Task: estimate the the study of a defect (r²SCAN+rVV10, against HSE06's band edges, with one trapped carrier's self-interaction removed) result for As_Se in orthorhombic O5 Se2 Zn1 in Pbcn, orthorhombic.
Answer: dopant's formation energy in mid-gap 0.61 eV

Q: What does the study of a defect (r²SCAN, against HSE06's band edges, with one trapped carrier's self-interaction removed) give for Be_Al in orthorhombic Al1 N1 O1 Zn1 in Pca2₁, orthorhombic?
A: The dopant's formation energy in mid-gap is 2.19 eV.

Q: What does the study of a defect (r²SCAN, against HSE06's band edges, with one trapped carrier's self-interaction removed) give for Zn_Ga in orthorhombic Dy1 Ga1 O3 in Pnma, orthorhombic?
A: The dopant's formation energy in mid-gap is -0.07 eV.

Q: What does the study of a defect (r²SCAN+rVV10, against HSE06's band edges, with one trapped carrier's self-interaction removed) give for Be_Al in orthorhombic Al1 Br1 S1 in Pmmn, orthorhombic?
A: The dopant's formation energy in mid-gap is 0.44 eV.

Task: estimate the the study of a defect (r²SCAN+rVV10, against HSE06's band edges) result for Ga on Ge's site in Cu2Zn2Ge3I12 in C2/m.
Answer: dopant's formation energy in mid-gap 0.69 eV

Task: estimate the the study of a defect (r²SCAN, against HSE06's band edges) result for B_Si in triclinic Al3 As1 Ca12 Ga8 N36 Si12 in P1, triclinic.
Answer: dopant's formation energy in mid-gap 1.30 eV

Task: estimate the the study of a defect (r²SCAN, against HSE06's band edges) result for B_Si in orthorhombic Ba1 N2 Si1 in Cmce, orthorhombic.
Answer: dopant's formation energy in mid-gap 1.56 eV

Q: What does the study of a defect (r²SCAN, against HSE06's band edges, with one trapped carrier's self-interaction removed) give for B_C in orthorhombic C1 Dy1 F1 N2 in Cmcm, orthorhombic?
A: The dopant's formation energy in mid-gap is 1.56 eV.

Task: estimate the the study of a defect (r²SCAN, against HSE06's band edges, with one trapped carrier's self-interaction removed) result for Ga_Sn in tetragonal Be1 Mg1 P4 Sn2 in I-4, tetragonal.
Answer: dopant's formation energy in mid-gap 0.48 eV